First-principles data

When a neutral S-on-Se antisite in a sheet of Ga2SeS (36-atom cell) is calculated with DFT-PBEsol (remark: doubtful), the VBM depth below vacuum is 5.93 eV. When the (11-20) surface of ordered Ga0.5Al0.5As0.5Sb0.5 (space group #160) (t_film = 6.2 Å) is calculated with DFT (LDA), the VBM depth below vacuum is 5.04 eV. We ran HSE06@PBE on the (110) surface of ordered Ge0.5Si0.5O2 (space group #20) (t_film = 10.0 Å) and found that its VBM depth below vacuum is 9.44 eV. When the (010) surface of SnGe (space group Imm2) (7.2 Å film, hydrogen-capped) is calculated with DFT-PBE, the VBM depth below vacuum is 4.55 eV. We ran DFT (LDA) on the (11-20) surface of CuGaS2 (space group #156) (t_film = 5.6 Å) and found that its VBM depth below vacuum is 5.61 eV. We ran PBE+D3 on the (110) surface of zincblende CSi (6.2 Å thick hydrogen-passivated film) and found that its VBM depth below vacuum is 5.16 eV. When a thin (100)-oriented layer of Ba2O6PbSn (film thickness ~9 Å) is calculated with HSEsol, the VBM depth below vacuum is 6.96 eV. When the (11-20) surface of CuPt-type In0.5Ga0.5P (t_film = 4.0 Å) is calculated with DFT-PBE, the VBM depth below vacuum is 5.51 eV.